Calculated properties

A Ga atom (bonded to 5 O; 3.44 Å from the defect) at an O vacancy (charge +2; the missing O was bonded to 1 In, 1 Ga and 2 Zn; nearest metals Zn at 2.0 Å, Ga at 2.1 Å, Zn at 2.1 Å, In at 2.9 Å and Zn at 3.1 Å) in InGaZnO$_{4}$ (amorphous, low density, 4.75 g/cm³) was studied in r²SCAN (remark: not checked against measurements; a learned potential made the glass; without the cell's charged background, about 0.2 eV higher per unit of positive charge; with the core hole its sign may differ), where its initial-state Ga 1s binding-energy shift (relative to its element's mean in the defect-free film) equals -0.11 eV and its initial-state Ga 1s binding-energy shift (relative to the same atom without the defect) equals 0.00 eV.
A Ga atom (bonded to 4 O; 3.28 Å from the defect) at an O vacancy holding one H (charge -1; as H on metal; the missing O was bonded to 1 Ga and 2 Zn; nearest metals Ga at 1.5 Å, Zn at 1.7 Å, Zn at 1.8 Å, Zn at 2.7 Å and Ga at 3.3 Å) in amorphous In-Ga-Zn oxide (In:Ga:Zn = 1:3:6) was studied in r²SCAN (remark: not checked against measurements; a learned potential made the glass; metals trap two of the electrons, and in HSE06 such forms are almost never as stable as charge +1; without the cell's charged background, about 0.2 eV higher per unit of positive charge; with the core hole its sign may differ), where its initial-state Ga 1s binding-energy shift (relative to its element's mean in the defect-free film) equals 0.08 eV and its initial-state Ga 1s binding-energy shift (relative to the same atom without the defect) equals 0.10 eV.
Within r²SCAN, a Ga atom (bonded to 5 O; 3.50 Å from the defect) at an O vacancy holding one H (charge +1; as H on metal; the missing O was bonded to 3 Ga; nearest metals Ga at 1.8 Å, Ga at 2.0 Å, Ga at 2.0 Å, Zn at 3.2 Å and Ga at 3.4 Å) in amorphous gallium-zinc oxide (5:1 Ga:Zn) (remark: not checked against measurements; a learned potential made the glass; includes a lasting rearrangement of the glass; without the cell's charged background, about 0.2 eV higher per unit of positive charge; with the core hole its sign may differ) is found to have an initial-state Ga 1s binding-energy shift (relative to its element's mean in the defect-free film) of 0.27 eV and an initial-state Ga 1s binding-energy shift (relative to the same atom without the defect) of 0.26 eV.
Within r²SCAN, a Ga atom (bonded to 5 O; 3.55 Å from the defect) at an O vacancy (charge +2; the missing O was bonded to 4 Ga; nearest metals Ga at 2.1 Å, Ga at 2.2 Å, Ga at 2.3 Å, Ga at 2.4 Å and Ga at 3.3 Å) in a-Ga$_{2}$O$_{3}$ (remark: not checked against measurements; a learned potential made the glass; without the cell's charged background, about 0.2 eV higher per unit of positive charge; with the core hole its sign may differ) is found to have an initial-state Ga 1s binding-energy shift (relative to its element's mean in the defect-free film) of 0.27 eV and an initial-state Ga 1s binding-energy shift (relative to the same atom without the defect) of 0.17 eV.
A Ga atom (neighbours O at 1.96, 1.97, 2.00 and 2.04 Å; H at 1.63 and 1.78 Å; nearest metal Ga at 2.93 Å; 1.63 Å from the defect) at an O vacancy holding two H (charge 0; as two H on metals; the missing O was bonded to 1 In and 2 Ga; nearest metals Ga at 1.8 Å, In at 2.1 Å, Ga at 2.5 Å, Zn at 3.3 Å and Ga at 3.4 Å) in amorphous oxide with a metal composition of In:Ga:Zn = 2:3:1 was studied in r²SCAN (remark: not checked against measurements; a learned potential made the glass; with the core hole its sign may differ), where its initial-state Ga 1s binding-energy shift (relative to its element's mean in the defect-free film) equals -0.28 eV and its initial-state Ga 1s binding-energy shift (relative to the same atom without the defect) equals 0.19 eV.
A Ga atom (bonded to 5 O; 3.30 Å from the defect) at interstitial H (charge -1; as H on metal; nearest metals Zn at 1.6 Å, In at 2.2 Å, Ga at 2.2 Å, Ga at 3.3 Å and Zn at 3.6 Å) in amorphous oxide with a metal composition of In:Ga:Zn = 1:2:1 was studied in r²SCAN (remark: not checked against measurements; a learned potential made the glass; usually not the lowest form at this charge; includes a lasting rearrangement of the glass; without the cell's charged background, about 0.2 eV higher per unit of positive charge; with the core hole its sign may differ), where its initial-state Ga 1s binding-energy shift (relative to its element's mean in the defect-free film) equals 0.55 eV and its initial-state Ga 1s binding-energy shift (relative to the same atom without the defect) equals 0.28 eV.
A Ga atom (neighbours O at 1.89, 1.90, 1.95, 1.95 and 2.04 Å; nearest metal In at 3.26 Å) in amorphous oxide with a metal composition of In:Ga:Zn = 10:1:1 (defect-free, quenched sample 3) was studied in r²SCAN (remark: not checked against measurements; a learned potential made the glass), where its initial-state Ga 1s binding-energy shift (relative to its element's mean in the defect-free film) equals 0.04 eV.
Within r²SCAN, a Ga atom (bonded to 4 O; 3.48 Å from the defect) at an O vacancy (charge 0; the missing O was bonded to 1 In, 1 Ga and 2 Zn; nearest metals In at 1.5 Å, Zn at 2.2 Å, Zn at 2.3 Å, Ga at 2.7 Å and Zn at 3.5 Å) in amorphous oxide with a metal composition of In:Ga:Zn = 1:1:2 (remark: not checked against measurements; a learned potential made the glass; with the core hole its sign may differ) is found to have an initial-state Ga 1s binding-energy shift (relative to its element's mean in the defect-free film) of 0.62 eV and an initial-state Ga 1s binding-energy shift (relative to the same atom without the defect) of 0.04 eV.
A Ga atom (bonded to 4 O; 2.94 Å from the defect) at an O vacancy (charge 0; the missing O was bonded to 2 In and 1 Ga; nearest metals In at 1.5 Å, In at 1.6 Å, Ga at 2.9 Å, Ga at 3.1 Å and In at 3.4 Å) in amorphous oxide with a metal composition of In:Ga:Zn = 3:1:2 was studied in r²SCAN (remark: not checked against measurements; a learned potential made the glass; it may ionize in a larger cell; includes a lasting rearrangement of the glass; with the core hole its sign may differ), where its initial-state Ga 1s binding-energy shift (relative to its element's mean in the defect-free film) equals -0.17 eV and its initial-state Ga 1s binding-energy shift (relative to the same atom without the defect) equals -0.19 eV.
Within r²SCAN, a Ga atom (bonded to 4 O; 3.10 Å from the defect) at an O vacancy holding one H (charge +1; as H on metal; the missing O was bonded to 2 In and 1 Ga; nearest metals Ga at 1.7 Å, In at 2.1 Å, In at 2.8 Å, Ga at 3.1 Å and Ga at 3.2 Å) in amorphous indium-gallium oxide (1:1 In:Ga) (remark: not checked against measurements; a learned potential made the glass; without the cell's charged background, about 0.2 eV higher per unit of positive charge; with the core hole its sign may differ) is found to have an initial-state Ga 1s binding-energy shift (relative to its element's mean in the defect-free film) of -0.05 eV and an initial-state Ga 1s binding-energy shift (relative to the same atom without the defect) of 0.05 eV.
Within r²SCAN, a Ga atom (neighbours O at 1.81, 1.82 and 1.87 Å; H at 1.65 Å; nearest metal Ga at 2.81 Å; 1.65 Å from the defect) at an O vacancy holding one H (charge +1; as H on metal; the missing O was bonded to 3 Ga; nearest metals Ga at 1.7 Å, Ga at 2.0 Å, Ga at 2.2 Å, Ga at 3.5 Å and Ga at 3.5 Å) in amorphous oxide with a metal composition of In:Ga:Zn = 1:3:2 (remark: not checked against measurements; a learned potential made the glass; without the cell's charged background, about 0.2 eV higher per unit of positive charge; with the core hole its sign may differ) is found to have an initial-state Ga 1s binding-energy shift (relative to its element's mean in the defect-free film) of 0.37 eV and an initial-state Ga 1s binding-energy shift (relative to the same atom without the defect) of 0.29 eV.
A Ga atom (bonded to 6 O; 3.47 Å from the defect) at interstitial H (charge -1; as H on metal; nearest metals In at 1.9 Å, Ga at 2.4 Å, In at 2.6 Å, Ga at 2.9 Å and In at 3.0 Å) in amorphous indium-gallium oxide (2:1 In:Ga) was studied in r²SCAN (remark: not checked against measurements; a learned potential made the glass; usually not the lowest form at this charge; without the cell's charged background, about 0.2 eV higher per unit of positive charge; with the core hole its sign may differ), where its initial-state Ga 1s binding-energy shift (relative to its element's mean in the defect-free film) equals -0.16 eV and its initial-state Ga 1s binding-energy shift (relative to the same atom without the defect) equals -0.04 eV.
A Ga atom (bonded to 4 O; 2.42 Å from the defect) at an O vacancy (charge +2; the missing O was bonded to 1 Ga and 3 Zn; nearest metals Zn at 2.2 Å, Zn at 2.4 Å, Ga at 2.4 Å, Zn at 2.6 Å and Ga at 3.1 Å) in amorphous oxide with a metal composition of In:Ga:Zn = 1:1:4 was studied in r²SCAN (remark: not checked against measurements; a learned potential made the glass; without the cell's charged background, about 0.2 eV higher per unit of positive charge; with the core hole its sign may differ), where its initial-state Ga 1s binding-energy shift (relative to its element's mean in the defect-free film) equals 0.18 eV and its initial-state Ga 1s binding-energy shift (relative to the same atom without the defect) equals 0.34 eV.
A Ga atom (bonded to 4 O; 3.57 Å from the defect) at an O vacancy (charge +2; the missing O was bonded to 1 Ga and 2 Zn; nearest metals Zn at 2.0 Å, Ga at 2.1 Å, Zn at 2.3 Å, In at 3.5 Å and Ga at 3.6 Å) in amorphous In-Ga-Zn oxide (In:Ga:Zn = 4:2:3) was studied in r²SCAN (remark: not checked against measurements; a learned potential made the glass; without the cell's charged background, about 0.2 eV higher per unit of positive charge; with the core hole its sign may differ), where its initial-state Ga 1s binding-energy shift (relative to its element's mean in the defect-free film) equals -0.10 eV and its initial-state Ga 1s binding-energy shift (relative to the same atom without the defect) equals 0.52 eV.
Within r²SCAN, a Ga atom (bonded to 4 O; 3.74 Å from the defect) at interstitial H (charge +1; as a hydroxyl; nearest metals Zn at 2.3 Å, In at 2.6 Å, Ga at 2.7 Å, In at 2.7 Å and In at 2.9 Å) in amorphous oxide with a metal composition of In:Ga:Zn = 4:1:1 (remark: not checked against measurements; a learned potential made the glass; includes a lasting rearrangement of the glass; without the cell's charged background, about 0.2 eV higher per unit of positive charge; with the core hole its sign may differ) is found to have an initial-state Ga 1s binding-energy shift (relative to its element's mean in the defect-free film) of -0.26 eV and an initial-state Ga 1s binding-energy shift (relative to the same atom without the defect) of 0.04 eV.
Within r²SCAN, a Ga atom (bonded to 4 O; 3.99 Å from the defect) at interstitial H (charge -1; as a hydroxyl; nearest metals Ga at 2.6 Å, Ga at 2.6 Å, In at 2.8 Å, Ga at 3.1 Å and Ga at 3.1 Å) in amorphous indium-gallium oxide (1:5 In:Ga) (remark: not checked against measurements; a learned potential made the glass; metals trap two of the electrons, and in HSE06 such forms are almost never as stable as charge +1; without the cell's charged background, about 0.2 eV higher per unit of positive charge; with the core hole its sign may differ) is found to have an initial-state Ga 1s binding-energy shift (relative to its element's mean in the defect-free film) of 0.00 eV and an initial-state Ga 1s binding-energy shift (relative to the same atom without the defect) of -0.12 eV.
Within r²SCAN, a Ga atom (bonded to 4 O; 2.39 Å from the defect) at an O vacancy (charge +2; the missing O was bonded to 3 Ga; nearest metals Ga at 2.4 Å, Ga at 2.5 Å, Ga at 2.6 Å, Ga at 2.8 Å and Zn at 3.0 Å) in amorphous gallium-zinc oxide (2:1 Ga:Zn) (remark: not checked against measurements; a learned potential made the glass; includes a lasting rearrangement of the glass; without the cell's charged background, about 0.2 eV higher per unit of positive charge; with the core hole its sign may differ) is found to have an initial-state Ga 1s binding-energy shift (relative to its element's mean in the defect-free film) of -0.36 eV and an initial-state Ga 1s binding-energy shift (relative to the same atom without the defect) of -0.01 eV.
Within r²SCAN, a Ga atom (bonded to 4 O; to 5 O without the defect; 2.36 Å from the defect) at an O vacancy (charge +2; the missing O was bonded to 2 In, 1 Ga and 1 Zn; nearest metals Zn at 2.2 Å, Ga at 2.4 Å, In at 2.4 Å, In at 2.6 Å and Zn at 3.5 Å) in amorphous oxide with a metal composition of In:Ga:Zn = 2:1:1 (remark: not checked against measurements; a learned potential made the glass; without the cell's charged background, about 0.2 eV higher per unit of positive charge; with the core hole its sign may differ) is found to have an initial-state Ga 1s binding-energy shift (relative to its element's mean in the defect-free film) of 0.42 eV and an initial-state Ga 1s binding-energy shift (relative to the same atom without the defect) of 0.38 eV.